Simulation summary

* an extra S atom in amorphous Ta2N, in one cell, at the most stable site, with nearby atoms Ta 2.57, Ta 2.57, Ta 2.58, Ta 2.62, Ta 2.66, Ta 2.66 Å away, without zero-point energy: RPBE on rescaled r2SCAN geometries (remark: not checked against measurements; a most stable site has a host atom moved to another place, and a lower one may have been missed; a learned potential made the glass) absorption energy per atom at the most stable site relative to triplet-state S2 gas -2.16 eV
* excess argon atom in a-Ru50Ta50, in one cell, at the most stable site, with nearby atoms Ta 2.47, Ta 2.49, Ru 2.60, Ta 2.70, Ta 3.08 Å away, without zero-point energy: PBEsol on rescaled r2SCAN geometries (remark: not checked against measurements; a learned potential made the glass) minimum solution energy per Ar atom, referenced to gaseous Ar 6.03 eV
* excess sulfur atom in a-Ti35Al15N50, mean over cells, without zero-point energy: r2SCAN (remark: not checked against measurements; a site's energy may be too low, if the glass itself settled; a most stable site has a host atom moved to another place, and a lower one may have been missed; the glass itself settled at a site, which makes this unsure; a learned potential made the glass) absorption energy per atom at the most stable site relative to triplet-state S2 gas -2.79 eV
* an extra N atom in amorphous W2C, in one cell, at the most stable site, with nearby atoms W 2.02, W 2.05, W 2.07, W 2.13, W 2.55 Å away, without zero-point energy: r2SCAN (remark: not checked against measurements; a most stable site has a host atom moved to another place, and a lower one may have been missed; a learned potential made the glass) solution energy E_s per dissolved atom at the energetically preferred site, from N2 gas -1.39 eV
* excess oxygen atom in a-W4N, in one cell, at the most stable site, with nearby atoms W 2.07, W 2.11, W 2.11, W 2.23 Å away, without zero-point energy: PBEsol on rescaled r2SCAN geometries (remark: not checked against measurements; a most stable site has a host atom moved to another place, and a lower one may have been missed; a learned potential made the glass) absorption energy per atom at the most stable site relative to triplet-state O2 gas -2.89 eV
* excess argon atom in a-Ti35Si22N43, in one cell, at the most stable site, with nearby atoms Ti 2.83, N 2.90, N 2.91, N 3.03, Ti 3.15, N 3.21, Si 3.25, Ti 3.46 Å away, without zero-point energy: r2SCAN (remark: not checked against measurements; a learned potential made the glass) minimum solution energy per Ar atom, referenced to gaseous Ar 0.85 eV
* excess nitrogen atom in a-Mo2C, in one cell, at the most stable site, with nearby atoms Mo 2.06, Mo 2.10, Mo 2.11, Mo 2.13, Mo 2.13, Mo 2.24 Å away, without zero-point energy: r2SCAN (remark: not checked against measurements; a cell of the glass isn't fully settled; a learned potential made the glass) solution energy E_s per dissolved atom at the energetically preferred site, from N2 gas -1.47 eV
* excess carbon atom in a-Ti42C17N41, in one cell, at the most stable site, with nearby atoms C 1.41, C 1.45, Ti 2.05, Ti 2.57 Å away, without zero-point energy: RPBE on rescaled r2SCAN geometries (remark: not checked against measurements; the glass itself settled at a site, which makes this unsure; a most stable site has a host atom moved to another place, and a lower one may have been missed; a learned potential made the glass) E_s at the most stable site per atom (diamond reference) 0.07 eV